Calculated properties

Formula, Space group, Case, Theory, Result
In2Si2O7, Fd-3m, "Te substituting for Si, 1 in 8", DD-RSH-CAM, theoretical largest gap near EF 3.321 eV; theoretical energy gap between occupied and unoccupied states 3.321 eV
Y₄AlSiNO₈, P2₁/c, "sulfur replacing nitrogen (S_{N}), 1/4 substitution", mBJ, net spin magnetisation per cell 1 μ_B; largest on-site spin moment 0.127 μ_B